crystal	system	theory	remark	Ea (from the adsorbed state) [eV]	ETS (relative to separated reactants) [eV]	reverse barrier [eV]
α-quartz SiO₂ (101̄0) slab, vicinal silanol coverage 7.6 nm⁻²	etch step (*O)2Si(OH)2 + H2O(g) → (*O)Si(OH)3 + *OH (H2O breaking the Si-O back bond, with a neighbouring group of the surface as the proton's relay; once the site has reacted with 1 H2O), 1.31 nm² supercell	rev-vdW-DF2//r2SCAN+rVV10	r2SCAN+rVV10 missed its lab check on barriers; a higher saddle may lie on the way	1.50	0.87	0.86